Computed values

* R8 Ge: r2SCAN meta-GGA calculated density 5.781 g/cm3, mean NN distance 2.467 Å, unit cell dimension a 9.889 Å, lattice parameter c 5.913 Å, ⟨d_NN⟩ (Ge site, 4-fold coordination) 2.492 Å; vs experiment: Ge (diamond cubic, Fd-3m): density = 5.36 g/cm³
* B1 AsSc: DFT (PBE) calculated density 4.814 g/cm3, mean NN distance 2.745 Å, unit cell dimension a 5.489 Å, ⟨d_NN⟩ (As site, 6-fold coordination) 2.745 Å; vs experiment: a = 5.487 Å (NaCl type)
* Ti2CdPb in P4/mmm: DFT (PBE) calculated density 8.733 g/cm3, mean NN distance 3.030 Å
* CaMgP4V2 in P4/mmm: DFT (PBE) calculated density 3.484 g/cm3, mean NN distance 2.568 Å, unit cell dimension a 5.189 Å, lattice parameter c 5.136 Å, ⟨d_NN⟩ (V site, 6-fold coordination) 2.586 Å
* MoO5V in I4mm: DFT (PBEsol) calculated density 3.306 g/cm3, mean NN distance 1.805 Å, unit cell dimension a 5.065 Å, lattice parameter c 8.884 Å, ⟨d_NN⟩ (V site, 5-fold coordination) 1.811 Å
* monoclinic Cr3Te4, spins alternating (010) planes: DFT (PBEsol) calculated density 7.151 g/cm3, mean NN distance 2.671 Å
* In2Al3N2As3 in R3m: r2SCAN meta-GGA calculated density 4.787 g/cm3, mean NN distance 2.242 Å, unit cell dimension a 3.784 Å, lattice parameter c 47.29 Å, ⟨d_NN⟩ (N site, 4-fold coordination) 2.196 Å
* ordered Zr0.5Hf0.5Pb in Pmma: DFT-LDA calculated density 12.64 g/cm3, mean NN distance 2.963 Å, unit cell dimension a 8.401 Å, lattice parameter b 4.178 Å, lattice parameter c 5.123 Å, ⟨d_NN⟩ (Hf site, 12-fold coordination) 3.193 Å